| Formula | Space group | Case | Functional | Remark | Result | experimental value |
|---|---|---|---|---|---|---|
| CuPt<sub>3</sub> | Pmmm, No. 47 | at a pressure of 2.5 GPa | DFT-PBEsol | - | DOS within ~0.2 eV of E<sub>F</sub> 1.381 states/eV per atom | - |
| hexagonal ReSe₄Ti | P-6m2, No. 187 | - | DFT-PBE | doubtful: it includes the strain energy of another functional's geometry | ΔE<sub>f</sub> -0.54 eV per atom | - |
| Al<sub>2</sub>AsSb | P3m1, No. 156 | (0001) biaxial strain, ε = -1% | PET-OMat-S (machine-learned potential) | without LO-TO splitting | top zone-centre optical mode 346 cm-1 | - |
| antifluorite Mg<sub>2</sub>Pb | - | at a pressure of 4 GPa | DFT-r2SCAN | - | unit cell dimension a 6.643 angstrom; density ρ 5.796 g cm⁻³; mean nearest-neighbour distance 2.876 angstrom; minimum distance from Pb to its nearest neighbors 2.876 angstrom; first-shell Pb bond distance (max.) 2.876 angstrom; volume change -7.614 % | Mg2Pb (anti-fluorite, Fm-3m) at ambient pressure: a = 6.81 Å (298 K); Mg2Pb (antifluorite, Fm-3m) at ambient pressure: density = 5.1 g/cm³ |